Calculated properties

rev-vdW-DF2 with spin-orbit coupling predicts that a 6-layer stack of BN in Ab Bc Ab Ca Ab Bc stacking (sites labeled bottom to top, uppercase for anions and lowercase for cations) (remark: not checked against measurements) has a VBM weight on layer 6 from the bottom of 0.00 %, an energy of the conduction band bottom at M with the top-side vacuum level set to zero of -1.651 eV, a share of the CBM partial charge density in layer 1 from the bottom of 5 %, a share of the CBM partial charge density in layer 2 from the bottom of 36 %, a share of the CBM partial charge density in layer 3 from the bottom of 22 % and a share of the CBM partial charge density in layer 4 from the bottom of 17 %. ωB97M-V/SMD//B3LYP-D4 gives Si-N bond breaking by acid hydrolysis (H3O⁺ in water, Si3N4 cluster model Si(NHSiH3)(NH2)2-NH2) (with 3 extra explicit water molecules and 1 M etchant, via an associative route) (remark: this method missed its lab check) a free energy of the Si–O bond-forming transition state TS1 relative to the isolated reactants at 25 °C of -8.1 kJ mol⁻¹, a free energy of intermediate 1 (adduct) at 25 °C with respect to the separated reactants of -20.1 kJ mol⁻¹, a second-intermediate free energy referenced to the free reactants (adduct, 25 °C) of -8.1 kJ mol⁻¹, a ΔG(separated reactants → adduct IM3) at 25 °C of 3.4 kJ mol⁻¹ and a Gibbs free energy change from the separated reactants to the fourth intermediate (an adduct) at 25 °C of -74.0 kJ mol⁻¹.